Calculated properties

When the point defect Ta_i× in TaNb2MoGe8 in Pm (periodic cell with 24 atoms) is calculated with SG4, the density of states within about 0.4 eV of the Fermi level is 0.258 states/eV per atom.
We ran HSE06 on Ti substituting for V in NiVO4 in Imma (1 in 6) (remark: doubtful) and found that its computed widest gap near the Fermi level is 1.027 eV, its computed gap between filled and empty levels is 0.000 eV, its net spin moment of the cell is 3 μB and its largest spin moment on one atom is 0.915 μB.
When Fe2HfSi2(010) in Pbcm (6.9 Å slab) is calculated with vdW-DF-C09 (remark: doubtful), the magnetic moment is 0.20 μB per atom.
When La9AlSn2 in P4/mmm is calculated with BLYP, the density of states within about 0.4 eV of the Fermi level is 1.231 states/eV per atom.